Q: What does r2SCAN give for Sc6SbAs2Se3 (space group C2/m, no. 12) (remark: without LO-TO splitting)?
A: The maximum zone-center phonon frequency (no LO-TO splitting) is 295 cm^-1.

Task: estimate the PBEsol+DMFT result for Sn3CoY2 (space group Cm, no. 8).
Answer: long-time d-shell moment in the paramagnet (maximum over sites) 0.191 Bohr magnetons, largest instantaneous d-electron local moment 1.403 Bohr magnetons and ratio of the quasiparticle effective mass to the band mass 1.157